Computed values

Compound & Symmetry & System & Theory & Result & experiment \\
\hline
Ag6Mg & I4/mmm, #139 & +1% uniaxial strain along [100] & EAM (force field) & strain-induced change in total energy 0.392 meV atom⁻¹; stress along the uniaxial loading direction (positive for tension) 0.683 GPa & - \\
B20 MnSi & P213 & - & MACE-MPA-0 (machine-learned potential) & formation energy per atom -0.51 eV atom⁻¹ & formation enthalpy = -60.7 kJ/mol (298 K) \\